Calculated properties

MACE-MPA-0 (machine-learned potential) predicts that copper on the chromium site (CuCr) in tetragonal CrNNb (#129) (1 in every 8 substituted) has a ΔE_sub of 1.12 eV.
LDA predicts that Al substituting for B in beta-WB (Cmcm) (1 in 14) (remark: doubtful: it includes the strain energy of another functional's geometry) has a ΔE_sub of 2.97 eV.
PET-MAD-S 1.6 (machine-learned potential) gives palladium on the rhodium site (PdRh) (site 2 of 2) in tetragonal AgLa8Rh5 (#82) (1 in every 10 substituted) a ΔE_sub of -0.15 eV.
PBEsol predicts that chromium on the nickel site (CrNi) in fluorite-type NiSi2 (1 in every 16 substituted) (remark: doubtful) has a ΔE_sub of 0.38 eV.